First-principles data

Calculations on e + SiHCl₃ → H + SiCl₃+ + 2e (dissociative ionization, gas phase) with r2SCAN-D4//ωB97X-D3(BJ) (remark: not checked against measurements) yield a thermochemical threshold at 0 K of 11.65 eV. With DFT-r2SCAN, we obtain for an O atom (bonded to 3 Ga; 3.25 Å from the defect) at an O vacancy (charge +2; the missing O was bonded to 3 Ga; nearest metals Ga at 2.4 Å, Ga at 2.4 Å, Ga at 3.0 Å, Ga at 3.2 Å and Ga at 3.5 Å) in non-crystalline Ga₂O₃ (remark: not checked against measurements; a learned potential made the glass; includes a lasting rearrangement of the glass; without the cell's charged background, about 0.2 eV higher per unit of positive charge; with the core hole its sign may differ) an O 1s BE shift (initial state only) vs. mean O BE of the defect-free film of -0.13 eV and an initial-state ΔBE(O 1s) vs. the same atom without the defect of -0.15 eV. With r2SCAN+rVV10, we obtain for the etch step (*O)SiF3 + HF(g) → *OH + SiF4(g) (HF breaking the last Si-O back bond; once the site has reacted with 2 HF; the site also has a dative bond to *NH2) on amorphous Si2N2O with 1.7 NH2, 3.4 OH and 3.4 NH per nm² (at the Si that starts bonded to F at 1.64, F at 1.64, F at 1.67, N at 1.75 and O at 1.77 Å, whose 1.77 Å bond breaks, 1.18 nm² cell) (remark: one patch of a glass that a learned potential made; one site of one small amorphous model; the reference surface relaxed to a lower form; the surface is metastable, as it has a lower form) a zero-point energy term in the adsorption energy of the pre-reaction complex of 0.08 eV. Calculations on a Ga atom (bonded to 4 O; 3.21 Å from the defect) at interstitial H (charge +1; as a hydroxyl; nearest metals Zn at 2.5 Å, In at 2.6 Å, Zn at 2.6 Å, Ga at 2.7 Å and Zn at 2.9 Å) in amorphous InGaZnO4 of low density (5.53 g/cm³) with HSE06 on r2SCAN geometries (remark: such values missed their lab check; a learned potential made the glass; the structure isn't a minimum in HSE06; includes a lasting rearrangement of the glass) yield a ⁷¹Ga quadrupole coupling C_Q (eQV_zz/h) of 16.5 MHz. Calculations on w-GaN:B with B at 16.7% of cation sites ((0001)-oriented film at 0% biaxial strain, single Ga₄₀B₈N₄₈ special quasirandom structure) with r2SCAN+rVV10 yield a cell volume per cation of 20.57 Å3, a ratio of the c to the a lattice parameter of 1.641, a ū (cell-averaged internal parameter) of 0.3784 and a (σxx + σyy)/2 with z along the plane normal, tensile positive of 0.0 GPa. Calculations on the reaction 1/2 [RhCl3]2(g) + SiH3CH3(g) → Rh(s) + SiCl3CH3(g) + 3/2 H2(g) with ωB97M-V with measured sublimation enthalpies (remark: this method missed its lab check) yield a reaction enthalpy at 298 K of -5.27 eV. Calculations on the reaction Si-O + H2O → Si-OH + H-O of one molecule with one Si-O bond in fluorosilicate glass (SiOF) with 7 atomic percent fluorine (model composition Si₃₆F₈O₆₈) (one representative site, d(Si–O) = 1.62 Å, ∠Si–O–Si = 150°, attacked Si bound to 4 O, leaving O to 2 Si) with r2SCAN+rVV10 (remark: the glass is a bond-switching model) yield a ZPE correction to the energy of the reactant complex (relative to the isolated molecule and pristine glass) of 0.08 eV, a change in zero-point energy from the isolated gas molecule and empty glass to the transition state of 0.02 eV and a ZPE(products) − ZPE(free reactant molecule) − ZPE(empty glass) of 0.11 eV. With harmonic transition-state theory on r2SCAN+rVV10//rev-vdW-DF2, we obtain for the reaction NH* + O* → OH* + N* on Si-terminated CoSi2(111) (remark: the same calculation in rev-vdW-DF2 missed its lab check on barriers; the surface itself rearranges) a log₁₀(k_−1/s⁻¹), reverse step, per site with θ = 1 for each reacting adsorbate, T = 300 °C of 7.7. Calculations on the gas-phase ion-pair formation e⁻ + SnMe3(OPh) → SnMe3⁺ + OPh⁻ + e⁻ with B2GP-PLYP-D3(BJ)//ωB97X-D3(BJ) (remark: not checked against measurements) yield a thermochemical threshold at 0 K of 7.06 eV. Calculations on a Mg-for-Zr substitution in monoclinic ZrO₂ (charge -1, spin 1/2, about C1 symmetry, nucleus: O with 2 Zr at 1.97 to 2.09 Å and 1 Mg at 2.02 Å, 2.81 Å from the atom with the most spin) with DFT-HSE06 (remark: this charge is never the stable one) yield a site-projected net spin of p character (PAW sphere) of 0.013 electrons. With ωB97M-V/SMD//B3LYP-D4, we obtain for the third transition state in the aqueous cleavage of the Ge-O bond of GeF3-OGe(OH)3 (a cluster model of GeO2) by HF (3 further explicit waters, etchant at 1 mol/L, associative path; at this point: H transfer) a Wiberg bond index of the Ge–O bond to the leaving group of 0.49, a net atomic charge of the germanium centre from intrinsic atomic orbitals of 1.86 e and a leaving-oxygen IAO charge of -0.84 e. With rev-vdW-DF2, we obtain for the band of the umbrella of CH3 bonded to N (mixed with the antisymmetric deformation of CH3 bonded to N; 2 modes per cell) at the reacting site after the step SiMe3(NMe2) → SiMe3* + NMe2* on bare monoclinic HfO2(-111) (1.3 nm² cell) (remark: such values missed their lab check in r2SCAN+rVV10; the product may have lower forms) an intensity-weighted centroid of the harmonic frequencies of 1394 cm⁻¹. With DFT (LDA), we obtain for Li-Ta co-doped wurtzite AlN with 12.5% Li and 12.5% Ta on the cation sites (cell and ions relaxed to zero stress, single Al₃₆Li₆Ta₆N₄₈ SQS cell) (remark: not checked against measurements) a lattice constant a of 3.190 Å and a c-axis lattice parameter of 4.800 Å. With DFT-HSE06, we obtain for V_O–N complex near the a-HfO₂/a-InGa₃Zn₂O₈ interface (within non-crystalline InGa₃Zn₂O₈, 2.5 Å from interface no. 1) (remark: one site in one model; a metastable level; the glass itself may hold the carrier; includes a wider rearrangement of the stack; its depth differs with its charge; this method missed its lab check) a defect level (+4/+3) above EV of a-InGa₃Zn₂O₈ of 2.37 eV. Calculations on the reaction butanal → C4H8O(CH3)* (in which the surface's Si-C bond parts, with what it took from the surface in brackets) on methylated amorphous SiO₂ with 2.8 Si-CH₃/nm² and 1.4 OH/nm² (model of SiOCH) (A = 1.45 nm², P = 10 Pa) with transition-state theory on r2SCAN+rVV10 (remark: this method missed its lab check on sticking probabilities; one patch of a glass that a learned potential made; the slab may have a lower form; with estimated vibrations) yield a log10(ν / s⁻¹) of the reaction out of the adsorbed state at 250 °C of 12.2 and a log10 of the first-order rate constant for reaction of the adsorbed species, in s⁻¹, at 250 °C of -13.4. Calculations on the surface vacancy on fcc Al(110) (in a larger supercell of 160 lattice sites, no surface reconstruction) with RPBE (remark: the same calculation in r2SCAN missed its lab check on pure metals' adatoms; this ideal face wouldn't be stable in equilibrium) yield a diffusion barrier Em along [1̄10] of 0.53 eV and a barrier height for migration crosswise to [1̄10] of 0.53 eV. Calculations on the reaction TaCl5 → TaCl4* + Cl* at a full inhibitor layer of (dimethylamino)trimethylsilane (bound by SiMe3(NMe2) → SiC5H14N* + ½ H2; 2.0 per nm²) on clean Mo(110) (A = 1.54 nm² per cell) with optB88-vdW//r2SCAN+rVV10 (remark: not checked against measurements; the inhibitors move aside, over an unknown barrier; the top may be a constrained point on the way into the layer) yield a transition-state level, with the zero of energy at the separated reactants of -0.57 eV. Calculations on the [CuF₃]²⁻ anion in water (distorted T-shaped, singlet) with ωB97M-V/SMD//B3LYP-D4 with no outer waters yield a Cu partial atomic charge (IAO) of 0.73 e and an average IAO charge per F ligand of -0.91 e. With RPBE, we obtain for a single Ru adatom on W(110)-(2×1)-O with 0.5 ML of O in threefold hollow sites (remark: the same calculation in r2SCAN+rVV10 missed its lab check on barriers; the search for paths was incomplete; the adatom is metastable, as it's lower once it enters or rearranges the surface) a hopping diffusion barrier E_hop along the lowest-barrier direction of 1.015 eV and a hopping diffusion barrier along the second easiest direction of 1.159 eV. With DFT-HSE06, we obtain for N on O's site next to N on O's site in α-Al2O3 in R-3c (charge -1, spin 1/2, about C1 symmetry, nucleus: N with 4 Al at 1.87 to 1.99 Å, part of the defect and with the most spin) a site-projected net spin of p character (PAW sphere) of 0.420 electrons. With DFT-r2SCAN, we obtain for a Ga atom (neighbours O at 1.90, 1.91, 1.95 and 1.97 Å; H at 1.67 Å; nearest metal Zn at 2.88 Å; 1.67 Å from the defect) at interstitial H (charge -1; as H on metal; nearest metals Ga at 1.7 Å, Zn at 1.7 Å, In at 3.0 Å, Ga at 3.0 Å and In at 3.2 Å) in a-In–Ga–Zn–O with cation ratio In:Ga:Zn = 2:2:1 (remark: not checked against measurements; a learned potential made the glass; usually not the lowest form at this charge; includes a lasting rearrangement of the glass; without the cell's charged background, about 0.2 eV higher per unit of positive charge; with the core hole its sign may differ) a Ga 1s BE shift (initial state only) vs. mean Ga BE of the defect-free film of 0.05 eV and an initial-state ΔBE(Ga 1s) vs. the same atom without the defect of 0.03 eV. With PW6B95-D3(BJ)//ωB97X-D3(BJ), we obtain for the addition reaction MoO₂Br₂ + N₂H₄ → MoO(NH₂NH)(OH)Br₂ in the gas phase (remark: not checked against measurements) an activation enthalpy ΔH‡ at 298 K for the singlet pathway from isolated reactants of 53.6 kJ/mol. Calculations on monoclinic (P21/c) ZrO2 with Ga on 3.12% of the cation sites and Nb on 3.12% of the cation sites (stress-free, one quasi-random Zr30GaNbO64 cell) with r2SCAN+rVV10 yield a ⟨Z*⟩ of Ga of 3.72 e, a ⟨Z*⟩ of Zr of 5.31 e, a ⟨Z*⟩ of Nb of 6.22 e and a ⟨Z*⟩ of O of -2.64 e. With RPBE//rev-vdW-DF2, we obtain for SiH₂I₂ on the Si/Ti-terminated C54 TiSi₂(131) surface (a < b < c setting) (remark: the same calculation in rev-vdW-DF2 missed its lab check; an adsorbate has partly split; some starts fell apart, so it may be short-lived) a chemisorption or physisorption energy (negative if bound) of -0.97 eV and a formation energy E_f with respect to gaseous HI, SiH₄ and H₂ of -2.20 eV. Calculations on gaseous As(SH)3⁻ (doublet, anion of: tris(sulfanyl)arsine) with ωB97X-D3(BJ) yield a shortest As–S bond length (central atom to ligand) of 2.227 Å, a longest As–S distance from the central atom to a ligand of 2.563 Å, a min ∠S-As-S of 84 degrees and a maximum S–As–S valence angle of 168 degrees. Calculations on P42/nmc-phase Hf₀.₅Zr₀.₅O₂ (tetragonal) (epitaxial constraint: polar phase (001), biaxial strain +1%, orientation of lowest energy for this phase, 1 SQS, Hf₁₆Zr₁₆O₆₄) with r2SCAN+rVV10 yield a crystallographic density of 8.145 g/cm³ and an effective polar-mode frequency of 140 cm⁻¹. With PBE0-D3(BJ)//ωB97X-D3(BJ), we obtain for e + GaHCl → H + GaCl+ + 2e (dissociative ionization, gas phase) (remark: not checked against measurements) a thermochemical threshold at 0 K of 10.78 eV. Calculations on the conversion of adsorbed RuF₅ and adsorbed AlCl₂ into adsorbed RuF₄ and adsorbed AlCl₂F on Al-terminated RuAl(100) with harmonic transition-state theory on optB88-vdW//rev-vdW-DF2 (remark: the same calculation in rev-vdW-DF2 missed its lab check on barriers) yield a log10 k_fwd (s⁻¹ per site, unit coverages) at 200 °C of 6.8, a log10 k_fwd (s⁻¹ per site, unit coverages) at 300 °C of 7.9, a log10 k_fwd (s⁻¹ per site, unit coverages) at 400 °C of 8.7 and a log₁₀(k_−1/s⁻¹), reverse step, per site with θ = 1 for each reacting adsorbate, T = 300 °C of -15.0. Calculations on an interstitial O2 molecule in amorphous In-Ga-Zn oxide (In:Ga:Zn = 5:1:6) (charge -1, as a superoxide ion, with O bonded to Ga at 2.20 Å, and O bonded to Zn at 2.13 Å) with DFT-r2SCAN (remark: a learned potential made the glass) yield an interatomic distance in the O–O bond of 1.330 Å, an ω_max of the defect (harmonic, host fixed) of 1129 cm⁻¹ and a mean atoms-in-molecules (AIM) charge of that oxygen of -0.42 e. With TASK on r2SCAN geometries, we obtain for ZnO (space group P63mc) doped with 1.2×10²¹ cm⁻³ Zr (2.78% of the Zn sublattice) (periodic dopants in charge state q = 0, undoped lattice parameters from r2SCAN, w/o SOC) (remark: the same calculation in HSE06 missed its lab check) an EF − EV of 3.537 eV, an energy upshift ΔE of the fundamental absorption edge of 1.689 eV, an optical effective mass of the conduction electrons of 0.551 m_0 and an unscreened free-carrier plasma energy of 2.42 eV. With DD-PBE0 on HSE06 geometries, we obtain for the complex formed by a C-for-Si substitution and a C-for-N substitution in β-Si₃N₄ in P6₃/m, no. 176 (defect charge +2, S = 1/2, N position (3 × Si, d_avg = 1.73 Å), ~Cs point symmetry) a combined contribution of all carbon atoms to the net spin magnetisation of 0.76 electrons, a combined contribution of all nitrogen atoms to the net spin magnetisation of 0.18 electrons and a combined contribution of all silicon atoms to the net spin magnetisation of 0.05 electrons. With r2SCAN+rVV10, we obtain for a single Cl atom adsorbed on a suspended h-BN monolayer (remark: the carrier is lower when delocalised; the conduction band edge is a weakly bound state; such values missed their lab check) a (0/+) defect level below the bottom of the conduction band of 6.09 eV.